Compound, Case, Method, Remark, Nuclear quadrupole interaction constant C_Q(¹¹⁵In) [MHz], Electric field gradient asymmetry parameter
InGaZnO₄ quenched into the amorphous state at 270 K ps⁻¹, "In atom (bonded to 6 O at 2.09 to 2.19 Å), defect-free, quenched sample 7", r2SCAN, "such values missed their lab check, which had only other elements; a learned potential made the glass; the sign means little, as η is near 1", 141, 0.91